Calculated properties

| Compound | Space group | Theory | Result |
|---|---|---|---|
| KSeCN | P2₁/c | r²SCAN+rVV10 shifted to the HSE06 gap | 589 nm refractive index along an indicatrix axis inclined at 43° to a 1.64; principal refractive index at 589 nm (axis inclined 30° to c) 1.92; refractive index n along [010] at λ = 589 nm 1.99 |
| Rb₃La₂NpSe₆ | C2/m | r²SCAN+rVV10 shifted to the HSE06 gap | refractive index along c* at a wavelength of 589 nm 2.23; refractive index n along [010] at λ = 589 nm 2.41; refractive index n_a at 589 nm 2.55 |
| Pr2Nb2O7Cl2 | C2/m | r²SCAN shifted to the HSE06 gap | refractive index at 589 nm nearly normal to the ab plane 2.17; 589 nm refractive index along an indicatrix axis inclined at 8° to a 2.20; refractive index n along [010] at λ = 589 nm 2.23 |
| NaAgMnTe₂ | P3m1 | r²SCAN+rVV10 shifted to the HSE06 gap | ordinary index n_o at 589 nm (E ⊥ c) 2.99; n_c(589 nm) 3.00 |
| C7H15NO10Zn | P-1 | r²SCAN+rVV10 shifted to the HSE06 gap | 589 nm refractive index along an indicatrix axis inclined at 27° to a 1.49; refractive index at 589 nm in a direction 40° from the b axis 1.75; principal refractive index at 589 nm (axis inclined 42° to c) 1.79 |
| C₃N₃Cl₃ | C2/c | r²SCAN+rVV10 shifted to the HSE06 gap | refractive index at 589 nm nearly normal to the ab plane 1.54; 589 nm refractive index along an indicatrix axis inclined at 3° to a 1.95; refractive index n along [010] at λ = 589 nm 1.96 |
| C₁₈H₁₀FeN₆Pd | Pnnm | r²SCAN+rVV10 shifted to the HSE06 gap | refractive index n_a at 589 nm 2.07; refractive index n along [010] at λ = 589 nm 1.97; n_c(589 nm) 1.76 |
| C₂₂H₂₆Cl₂N₆Pd | P1̄ | r²SCAN+rVV10 shifted to the HSE06 gap | 589 nm refractive index along an indicatrix axis inclined at 33° to a 1.64; principal refractive index at 589 nm (axis inclined 17° to c) 1.89; refractive index at 589 nm in a direction 34° from the b axis 1.99 |
| W3Se4S2 | P-6m2 | r²SCAN+rVV10 shifted to the HSE06 gap | ordinary index n_o at 589 nm (E ⊥ c) 4.53; n_c(589 nm) 3.10 |
| AgCrO₂F₂ | P2₁/m | r²SCAN+U shifted to the HSE06 gap | refractive index at 589 nm in a direction 32° from the b axis 2.44; 589 nm refractive index along an indicatrix axis inclined at 28° to a 2.52; principal refractive index at 589 nm (axis inclined 23° to c) 4.85 |
| BaSb(PO₄)₂ | P3̄ | r²SCAN shifted to the HSE06 gap | ordinary index n_o at 589 nm (E ⊥ c) 1.83; n_c(589 nm) 1.89 |
| Zn₂NI | Pnma | r²SCAN shifted to the HSE06 gap | refractive index n_a at 589 nm 2.45; refractive index n along [010] at λ = 589 nm 2.51; n_c(589 nm) 2.50 |
| Na3Ca2NbS6 | C2/m | r²SCAN shifted to the HSE06 gap | principal refractive index at 589 nm (axis inclined 31° to c) 3.00; refractive index n along [010] at λ = 589 nm 3.18; 589 nm refractive index along an indicatrix axis inclined at 12° to a 3.23 |
| Tl₂CeAg₂Se₄ | C2/m | r²SCAN+rVV10 shifted to the HSE06 gap | refractive index n along [010] at λ = 589 nm 3.62; n_c(589 nm) 3.66; n(589 nm) for E ⊥ bc 4.09 |
| Cd(NO3)(OH) | P21/c | r²SCAN shifted to the HSE06 gap | principal refractive index at 589 nm (axis inclined 6° to c) 1.66; refractive index n along [010] at λ = 589 nm 1.74; refractive index at 589 nm nearly parallel to a* 1.83 |
| RbIn₂AcCl₆ | R3 | r²SCAN+rVV10 shifted to the HSE06 gap | ordinary index n_o at 589 nm (E ⊥ c) 1.94; n_c(589 nm) 1.95 |